{"compound": "GaIn3Se3Te", "space_group": "No. 8", "method": "r2SCANh", "remark": "doubtful: it includes the strain energy of another functional's geometry", "energy relative to the Pm ordering with 39% unlike pairs [meV/atom]": 5.870}